Calculations on KAu4In2 (I4/mcm) (geometry optimized at the r²SCAN level) with r²SCAN + Boltzmann transport with a constant mean free path (remark: not checked against measurements) yield a three-axis average of the transverse orbital MR at a field-mean free path product of 100 T nm of 7.9 %, a three-axis average of the transverse orbital MR at a field-mean free path product of 1000 T nm of 120 %, a longitudinal orbital MR ratio [ρ(B) − ρ(0)]/ρ(0) at Bℓ = 100 T nm, three-axis mean of 4.6 % and a longitudinal orbital MR ratio [ρ(B) − ρ(0)]/ρ(0) at Bℓ = 1000 T nm, three-axis mean of 50 %.
With LAK + Boltzmann transport with a constant mean free path, we obtain for YIrGe2 (Immm) (r2SCAN structure, axes a < b < c) (remark: not checked against measurements) a three-axis average of the transverse orbital MR at a field-mean free path product of 100 T nm of 2.3 %, a three-axis average of the transverse orbital MR at a field-mean free path product of 1000 T nm of 49 %, a longitudinal orbital MR ratio [ρ(B) − ρ(0)]/ρ(0) at Bℓ = 100 T nm, three-axis mean of 0.94 % and a longitudinal orbital MR ratio [ρ(B) − ρ(0)]/ρ(0) at Bℓ = 1000 T nm, three-axis mean of 19 %.
Calculations on SrNiSn3 (I4mm) (r2SCAN structure) with HSE06 + Boltzmann transport with a constant mean free path (remark: not checked against measurements) yield a three-axis average of the transverse orbital MR at a field-mean free path product of 100 T nm of 2.3 %, a three-axis average of the transverse orbital MR at a field-mean free path product of 1000 T nm of 50 %, a longitudinal orbital MR ratio [ρ(B) − ρ(0)]/ρ(0) at Bℓ = 100 T nm, three-axis mean of 1.5 % and a longitudinal orbital MR ratio [ρ(B) − ρ(0)]/ρ(0) at Bℓ = 1000 T nm, three-axis mean of 23 %.
With HSE06 + Boltzmann transport with a constant mean free path, we obtain for Hf3AlN (Cmcm) (relaxed using the r2SCAN functional, a the shortest axis and b the longest) (remark: not checked against measurements) a three-axis average of the transverse orbital MR at a field-mean free path product of 100 T nm of 1.7 %, a three-axis average of the transverse orbital MR at a field-mean free path product of 1000 T nm of 52 %, a longitudinal orbital MR ratio [ρ(B) − ρ(0)]/ρ(0) at Bℓ = 100 T nm, three-axis mean of 0.69 % and a longitudinal orbital MR ratio [ρ(B) − ρ(0)]/ρ(0) at Bℓ = 1000 T nm, three-axis mean of 18 %.
With PBEsol + Boltzmann transport with a constant mean free path, we obtain for C40 TaGe2 (geometry optimized at the r²SCAN level) (remark: not checked against measurements) a three-axis average of the transverse orbital MR at a field-mean free path product of 100 T nm of 1.5 %, a three-axis average of the transverse orbital MR at a field-mean free path product of 1000 T nm of 42 %, a longitudinal orbital MR ratio [ρ(B) − ρ(0)]/ρ(0) at Bℓ = 100 T nm, three-axis mean of 0.67 % and a longitudinal orbital MR ratio [ρ(B) − ρ(0)]/ρ(0) at Bℓ = 1000 T nm, three-axis mean of 17 %.
With LAK + Boltzmann transport with a constant mean free path, we obtain for α-V3S (geometry optimized at the r²SCAN level) (remark: not checked against measurements) a three-axis average of the transverse orbital MR at a field-mean free path product of 100 T nm of 1.6 %, a three-axis average of the transverse orbital MR at a field-mean free path product of 1000 T nm of 56 %, a longitudinal orbital MR ratio [ρ(B) − ρ(0)]/ρ(0) at Bℓ = 100 T nm, three-axis mean of 1.1 % and a longitudinal orbital MR ratio [ρ(B) − ρ(0)]/ρ(0) at Bℓ = 1000 T nm, three-axis mean of 40 %.
Calculations on LaRu2As2 (I4/mmm) (r2SCAN structure) with r²SCAN + Boltzmann transport with a constant mean free path (remark: not checked against measurements) yield a three-axis average of the transverse orbital MR at a field-mean free path product of 100 T nm of 0.46 %, a three-axis average of the transverse orbital MR at a field-mean free path product of 1000 T nm of 18 %, a longitudinal orbital MR ratio [ρ(B) − ρ(0)]/ρ(0) at Bℓ = 100 T nm, three-axis mean of 0.20 % and a longitudinal orbital MR ratio [ρ(B) − ρ(0)]/ρ(0) at Bℓ = 1000 T nm, three-axis mean of 10 %.
With HSE06 + Boltzmann transport with a constant mean free path, we obtain for VIr3 (Pm-3m) (geometry optimized at the r²SCAN level) (remark: not checked against measurements) a three-axis average of the transverse orbital MR at a field-mean free path product of 100 T nm of 0.51 %, a three-axis average of the transverse orbital MR at a field-mean free path product of 1000 T nm of 26 %, a longitudinal orbital MR ratio [ρ(B) − ρ(0)]/ρ(0) at Bℓ = 100 T nm, three-axis mean of 0.079 % and a longitudinal orbital MR ratio [ρ(B) − ρ(0)]/ρ(0) at Bℓ = 1000 T nm, three-axis mean of 2.1 %.
With r²SCAN + Boltzmann transport with a constant mean free path, we obtain for V2IrB2 (Pnnm) (r2SCAN structure, axes c < a < b) (remark: not checked against measurements) a three-axis average of the transverse orbital MR at a field-mean free path product of 100 T nm of 1.9 %, a three-axis average of the transverse orbital MR at a field-mean free path product of 1000 T nm of 41 %, a longitudinal orbital MR ratio [ρ(B) − ρ(0)]/ρ(0) at Bℓ = 100 T nm, three-axis mean of 0.92 % and a longitudinal orbital MR ratio [ρ(B) − ρ(0)]/ρ(0) at Bℓ = 1000 T nm, three-axis mean of 17 %.
With r²SCAN + Boltzmann transport with a constant mean free path, we obtain for TiPt8 (I4/mmm) (geometry optimized at the r²SCAN level) (remark: not checked against measurements) a three-axis average of the transverse orbital MR at a field-mean free path product of 100 T nm of 3.1 %, a three-axis average of the transverse orbital MR at a field-mean free path product of 1000 T nm of 61 %, a longitudinal orbital MR ratio [ρ(B) − ρ(0)]/ρ(0) at Bℓ = 100 T nm, three-axis mean of 1.4 % and a longitudinal orbital MR ratio [ρ(B) − ρ(0)]/ρ(0) at Bℓ = 1000 T nm, three-axis mean of 16 %.
With r²SCAN + Boltzmann transport with a constant mean free path, we obtain for CaIrSi3 (I4mm) (r2SCAN structure) (remark: not checked against measurements) a three-axis average of the transverse orbital MR at a field-mean free path product of 100 T nm of 1.3 %, a three-axis average of the transverse orbital MR at a field-mean free path product of 1000 T nm of 35 %, a longitudinal orbital MR ratio [ρ(B) − ρ(0)]/ρ(0) at Bℓ = 100 T nm, three-axis mean of 0.46 % and a longitudinal orbital MR ratio [ρ(B) − ρ(0)]/ρ(0) at Bℓ = 1000 T nm, three-axis mean of 13 %.
With r²SCAN + SOC + Boltzmann transport with a constant mean free path, we obtain for hcp Ru (P63/mmc) (r2SCAN structure) (remark: not checked against measurements) a three-axis average of the transverse orbital MR at a field-mean free path product of 100 T nm of 0.52 %, a three-axis average of the transverse orbital MR at a field-mean free path product of 1000 T nm of 17 %, a longitudinal orbital MR ratio [ρ(B) − ρ(0)]/ρ(0) at Bℓ = 100 T nm, three-axis mean of 0.070 % and a longitudinal orbital MR ratio [ρ(B) − ρ(0)]/ρ(0) at Bℓ = 1000 T nm, three-axis mean of 2.6 %.
With r²SCAN + Boltzmann transport with a constant mean free path, we obtain for Sr2Pd3P3 (Immm) (r²SCAN geometry, a < b < c setting) (remark: not checked against measurements) a three-axis average of the transverse orbital MR at a field-mean free path product of 100 T nm of 4.6 %, a three-axis average of the transverse orbital MR at a field-mean free path product of 1000 T nm of 100 %, a longitudinal orbital MR ratio [ρ(B) − ρ(0)]/ρ(0) at Bℓ = 100 T nm, three-axis mean of 1.7 % and a longitudinal orbital MR ratio [ρ(B) − ρ(0)]/ρ(0) at Bℓ = 1000 T nm, three-axis mean of 30 %.
With LAK + Boltzmann transport with a constant mean free path, we obtain for AuTl2 (I4/mcm) (geometry optimized at the r²SCAN level) (remark: not checked against measurements) a three-axis average of the transverse orbital MR at a field-mean free path product of 100 T nm of 3.4 %, a three-axis average of the transverse orbital MR at a field-mean free path product of 1000 T nm of 80 %, a longitudinal orbital MR ratio [ρ(B) − ρ(0)]/ρ(0) at Bℓ = 100 T nm, three-axis mean of 1.5 % and a longitudinal orbital MR ratio [ρ(B) − ρ(0)]/ρ(0) at Bℓ = 1000 T nm, three-axis mean of 20 %.
Calculations on Mg2Ir5B2As (P4/mbm) (geometry optimized at the r²SCAN level) with LAK + Boltzmann transport with a constant mean free path (remark: not checked against measurements) yield a three-axis average of the transverse orbital MR at a field-mean free path product of 100 T nm of 4.3 %, a three-axis average of the transverse orbital MR at a field-mean free path product of 1000 T nm of 75 %, a longitudinal orbital MR ratio [ρ(B) − ρ(0)]/ρ(0) at Bℓ = 100 T nm, three-axis mean of 3.3 % and a longitudinal orbital MR ratio [ρ(B) − ρ(0)]/ρ(0) at Bℓ = 1000 T nm, three-axis mean of 44 %.
With r²SCAN + Boltzmann transport with a constant mean free path, we obtain for SrAuSi3 (I4mm) (geometry optimized at the r²SCAN level) (remark: not checked against measurements) a three-axis average of the transverse orbital MR at a field-mean free path product of 100 T nm of 1.4 %, a three-axis average of the transverse orbital MR at a field-mean free path product of 1000 T nm of 22 %, a longitudinal orbital MR ratio [ρ(B) − ρ(0)]/ρ(0) at Bℓ = 100 T nm, three-axis mean of 0.76 % and a longitudinal orbital MR ratio [ρ(B) − ρ(0)]/ρ(0) at Bℓ = 1000 T nm, three-axis mean of 5.5 %.